Computed values

r2SCAN gives Zr in hcp Ru at the symmetric tilt grain boundary with boundary plane (11-21) and rotation axis [1-100] (Ru substitutional site, 0.7 Å off the boundary plane, 1 solute/0.84 nm²) (remark: this method missed its lab check) a segregation energy relative to a substitutional site in bulk Ru (negative = favorable segregation) of -0.49 eV.

r2SCAN predicts that Ge at the coincidence interface of Ru(0001) with Si-terminated 3C-SiC(111) (one solute atom per 0.76 nm², matched at 4:3 surface cells, rotated by 30°, SiC strained by 1.4% and 1.4%) (remark: not checked against measurements; an idealized interface, with no sites tried inside the SiC) has an E_seg at the most favorable segregation site, relative to a substitutional site in bulk Ru (negative if bound) of -0.67 eV.

r2SCAN predicts that Hf at the coincidence interface of Ru(0001) with O-terminated α-quartz SiO2(0001) (substituting for Ru 0.2 Å from the interface plane, one solute atom per 0.82 nm², matched at 13:4 surface cells, rotated by 13.9°, SiO2 strained by -0.9% and -0.9%) (remark: not checked against measurements; an idealized interface, with no sites tried inside the SiO2) has a segregation energy relative to a substitutional site in bulk Ru (negative = favorable segregation) of -3.28 eV.

PBEsol predicts that Si at the coincidence interface of Ru(0001) with Ti(0001) (one solute atom per 1.01 nm², matched at 16:13 surface cells, rotated by 13.9°, Ti strained by 2.2% and 2.2%) (remark: not checked against measurements; an idealized interface, with no sites tried inside the Ti; a lower structure may exist) has an E_seg at the most favorable segregation site, relative to a substitutional site in bulk Ru (negative if bound) of -0.64 eV.

r2SCAN predicts that F at the coincidence-site-lattice interface Ru(0001)/β-Si3N4(0001) (substituting on the most open Ru site, one solute atom per 1.58 nm², matched at 25:3 surface cells, rotated by 30°, Si3N4 strained by 2.6% and 2.6%) (remark: not checked against measurements; an idealized interface, with no sites tried inside the Si3N4; the solute relaxes over 1 Å off that site) has a segregation energy relative to a substitutional site in bulk Ru (negative = favorable segregation) of -3.02 eV.

r2SCAN gives Cr segregant at the Ti-terminated Ru(0001)/TiN(111) coincidence interface (substituting on the most compressed Ru site, one solute atom per 1.01 nm², matched at 16:13 surface cells, rotated by 13.9°, TiN strained by 0.3% and 0.3%) (remark: not checked against measurements; an idealized interface, with no sites tried inside the TiN) a segregation energy relative to a substitutional site in bulk Ru (negative = favorable segregation) of -0.09 eV.

r2SCAN gives Ti-segregated Ru(0001)/TaN(0001) coincidence interface, with TaN in the WC prototype and N-terminated (area per solute 1.01 nm², supercell with 16:13 surface cells, rotation angle 13.9°, in-plane strains in TaN of 2.2% and 2.2%) (remark: not checked against measurements; an idealized interface, with no sites tried inside the TaN) an E_seg at the most favorable segregation site, relative to a substitutional site in bulk Ru (negative if bound) of -2.27 eV.

rev-vdW-DF2 predicts that interfacial P in the Ru(0001)/two-layer graphene coincidence supercell (0.82 nm² per solute atom, 13:16 coincidence of surface unit cells, 13.9° in-plane rotation, strain in graphene of -1% and -1%) (remark: not checked against measurements; an idealized interface, with no sites tried inside the graphene) has an E_seg at the most favorable segregation site, relative to a substitutional site in bulk Ru (negative if bound) of -1.80 eV.